Simulation summary

## Si$_{52}$N$_{56}$H$_{16}$ model of Si-rich a-SiN:H with 13% hydrogen content, reaction Si-H + NH3 → Si-NH2 + H2 of one molecule with one Si-H bond, at one 1.48 Å bond picked as typical, with the attacked Si bonded to H at 1.48, N at 1.75, N at 1.76 and Si at 2.25 Å, and the leaving H to 1 Si
r²SCAN+rVV10 results
remark: this method missed its lab check on reaction energies; the glass is a bond-switching model
net reaction energy (zero at infinitely separated molecule and glass, byproduct evolved as free gas, exothermic negative): -0.25 eV

## bare WZ ZnO (10$\bar{1}$0) surface, etch step *OH + *OH → *O + H2O(g) (H2O forming from OH and a neighbouring OH; once the site has reacted with 2 HF), cell area 1.34 nm²
rev-vdW-DF2//r²SCAN+rVV10 results
remark: not checked against measurements; a better way to the gas may need less; includes a rearrangement after desorption
desorption energy E$_{des}$ of the volatile product: 1.60 eV

## interstitial Bi in amorphous Ti$_{42}$Si$_8$N$_{50}$, atom relaxed after insertion at the largest voids, unweighted mean over sites
r²SCAN results
remark: not checked against measurements; a learned potential made the glass
solution energy referenced to bulk Bi: 1.02 eV

## intermediate of the aqueous Si(OSiH$_3$)(OH)$_2$-OSiH$_3$ + OH⁻ reaction (Si–O cleavage, SiO$_2$ cluster model), no further explicit waters, etchant at 1 mol/L, associative path; at this point: adduct
ωB97M-V/SMD//B3LYP-D4 results
Si–O(leaving group) Wiberg bond index: 0.53
IAO charge on the central Si atom: 1.85 e
IAO charge on the leaving O: -1.05 e

## YAl$_3$N$_4$ [Cm], Pd at the Y position ($\mathrm{Pd_{Y}}$), chemically ordered alloy
HSE results
remark: a charge may not be stable
lowest thermodynamically stable charge state: -3 e

## Zn-doped monoclinic Hf$_{0.5}$Zr$_{0.5}$O$_2$ (P21/c) with Zn on 3.12% of cation sites and charge-compensating vacancies on 1.56% of O sites, lattice-matched to the polar phase's (001) plane under -2% biaxial strain, own minimum-energy orientation, cation disorder from a single Zr$_{16}$Hf$_{15}$ZnO$_{63}$ SQS
r²SCAN+rVV10 results
remark: not checked against measurements
relative energy with respect to the ferroelectric Pca2_1 film: -27.5 meV per formula unit

## Re [P6$_3$/mmc], under uniaxial tension along [2$\bar{1}$$\bar{1}$0], all other stress components relaxed
r²SCAN results
remark: in r2SCAN the structure is unstable, or nearly so, even before it's strained; the structure may change to another form before the highest stress
lateral strain ε$_{lat}$ normal to the plane containing the load axis and [0001] at 8.1% longitudinal tensile strain: -3.1 %
lateral strain ε$_{lat}$ normal to the plane containing the load axis and [0001] at 8.8% longitudinal tensile strain: -3.3 %
lateral strain ε$_{lat}$ normal to the plane containing the load axis and [0001] at 10% longitudinal tensile strain: -3.8 %
lateral strain ε$_{lat}$ normal to the plane containing the load axis and [0001] at 12.5% longitudinal tensile strain: -4.9 %
lateral strain ε$_{lat}$ normal to the plane containing the load axis and [0001] at 14.2% longitudinal tensile strain: -5.7 %
lateral strain ε$_{lat}$ normal to the plane containing the load axis and [0001] at 15% longitudinal tensile strain: -6.1 %

## ordered In$_{0.25}$Al$_{0.75}$As [P$\bar{4}$3m], Nb at the Al position ($\mathrm{Nb_{Al}}$), atomically ordered alloy, growth limit most favourable to defect formation, niobium and aluminum chemical potentials of -0.8 and -0.47 eV, respectively, measured from the elements
r²SCAN with HSE06 band edges results
remark: not checked against measurements
ΔE$_f$(q = +2) with the Fermi energy at the VBM: 1.33 eV
ΔE$_f$(q = +1) with the Fermi energy at the VBM: 1.55 eV
ΔE$_f$(q = 0) with the Fermi energy at the VBM: 2.36 eV
ΔE$_f$(q = -1) with the Fermi energy at the VBM: 4.44 eV
ΔE$_f$(q = -2) with the Fermi energy at the VBM: 7.12 eV
ΔE$_f$(q = -3) with the Fermi energy at the VBM: 9.71 eV

## H-passivated Ge(111) (one H per top Ge atom) in which 2.4 H/nm² have been swapped for Br, reaction H(surface) + HBr(g) → Br(surface) + H2(g), 1.25 nm² supercell
r²SCAN+rVV10 results
remark: this method missed its lab check on metals
mean differential reaction energy over the range from zero to this coverage: -0.92 eV
mean reaction energy between 0.8 nm⁻² and this coverage: -0.92 eV

## baddeleyite-type HfO$_2$, Mg–Nb complex ($\mathrm{Mg_{Hf}}$–$\mathrm{Nb_{Hf}}$), charge -2, spin 1/2, about C1 symmetry, nucleus: Nb with 7 O at 1.92 to 2.31 Å, part of the defect and with the most spin
r²SCAN on HSE06 geometries results
Voronoi spin population of the atom: 0.749 electrons

## 3C-SiC [F$\bar{4}$3m], Au at the Si position ($\mathrm{Au_{Si}}$), 3C polytype, charge 0, spin 3/2, about Td symmetry, nucleus: Si with 4 C at 1.89 Å, 5.34 Å from the atom with the most spin, mean of 12 alike
HSE results
remark: the isotropic part lacks core polarization
isotropic ²⁹Si hyperfine parameter A$_{iso}$: 0.48 MHz
anisotropic HF interaction constant b for ²⁹Si (defined by A∥ = a + 2b): -0.05 MHz

## indium gallium oxide (amorphous, 1 In per 1 Ga), O atom (bonded to 3 In and 1 Ga; 3.45 Å from the defect) at an O vacancy (charge +2; the missing O was bonded to 2 In and 1 Ga; nearest metals In at 1.9 Å, In at 2.3 Å, Ga at 2.6 Å, Ga at 3.1 Å and In at 3.2 Å)
HSE06 on r²SCAN geometries results
remark: such values missed their lab check; a learned potential made the glass
¹⁷O quadrupole coupling C_Q (eQV_zz/h): -2.73 MHz

## TaC [Fm$\bar{3}$m], freestanding 1.16-nm-thick (111)-oriented thin film, 9 atomic planes, both outermost planes Ta, [10$\bar{1}$] transport at 300 K
PBEsol + non-self-consistent spin-orbit coupling on rescaled r²SCAN geometries results
remark: not checked against measurements
conductance per unit width in the ballistic limit (Fermi energy shifted by -0.2 eV): 7.99 G₀/nm
conductance per unit width in the ballistic limit (Fermi energy shifted by -0.1 eV): 6.50 G₀/nm
conductance per unit width in the ballistic limit (Fermi energy shifted by +0.1 eV): 7.65 G₀/nm
conductance per unit width in the ballistic limit (Fermi energy shifted by +0.2 eV): 8.49 G₀/nm

## Pt(111) (clean surface), ordered monolayer of the carboxylic acid C8H8O2 (R-COOH → RCOO* + ½ H2, R = benzyl), 4.28 × 10¹⁴ molecules/cm², 2 per cell
rev-vdW-DF2 results
remark: this kind of calculation missed its lab check; such tilts were far too large
average cant angle of the tails, measured from the surface normal: 65.5 deg

## a-In–Ga–Zn–O with cation ratio In:Ga:Zn = 3:2:1, In atom (bonded to 6 O; 3.70 Å from the defect) at an O vacancy (charge +2; the missing O was bonded to 2 In, 1 Ga and 1 Zn; nearest metals Ga at 2.0 Å, In at 2.1 Å, Zn at 2.2 Å, In at 2.2 Å and In at 3.4 Å)
r²SCAN results
remark: not checked against measurements; a learned potential made the glass; without the cell's charged background, about 0.2 eV higher per unit of positive charge; with the core hole its sign may differ
initial-state In 1s core-level shift (CLS) from the mean In binding energy in the defect-free film: -0.46 eV
ΔE$_B$(In 1s, initial state) with respect to the same site in the defect-free cell: -0.13 eV

## wurtzite AlN(0001) capacitor with Ru(0001) electrodes under short-circuit boundary conditions, 8 cation planes thick, hcp Ru strained to fit the film, abrupt single-domain model, with 1/3 N removed for each outermost cation at its top interface, at the top electrode
PBEsol with a finer k-mesh on r²SCAN+rVV10 geometries results
remark: the same calculation in r2SCAN+rVV10 missed its lab check; a band edge may be pinned at the Fermi level; includes any change in the interface's bonding
change in the interfacial barrier E$_C$ − E$_F$ on ferroelectric switching (P away from minus toward the electrode): 1.71 eV